DFT results

DD-PBE0 on HSE06 geometries predicts that a H_{i}-V_{Ga} pair in GaP (charge 0, spin 1, about C3v symmetry, nucleus: P with 3 Ga at 2.34 to 2.36 Å, with the most spin, mean of 3 alike) (remark: the isotropic part lacks core polarization) has an isotropic hfcc a(³¹P) of 176 MHz and a dipolar ³¹P hyperfine coupling T (A∥ = A_iso + 2T) of 68.1 MHz.